Calculated properties

At the rev-vdW-DF2 level, ordered PbS₀.₂₅Se₀.₂₅Te₀.₅ (Pm) shows an avg. NN distance at the Pb site (3 neighbors) of 3.051 Å.